DFT results

Q: What does PBEsol give for an aluminum-for-germanium substitution (Al_Ge) (site 4 of 4) in ordered Si0.125Ge0.875 (space group Cmm2) (doped at 1 in 28, biaxially strained by -1% in the (110) plane)?
A: The lattice parameter a is 7.913 Å, the lattice parameter b is 8.051 Å, the unit-cell edge length c is 5.595 Å, the ⟨d_NN⟩ (dopant site, 4-fold coordination) is 2.440 Å and the volume change per atom is 0.248 %.

Task: estimate the PBE result for Ta substituting for Zr (site 2 of 2) in HfZr3O8 (space group Pmm2) (1 in 6) (remark: doubtful: the moment doesn't fit the electron count, so bands are partly filled on this k-mesh).
Answer: net spin magnetization integrated over the cell 0.884 μ_B and maximum site-projected spin moment 0.306 μ_B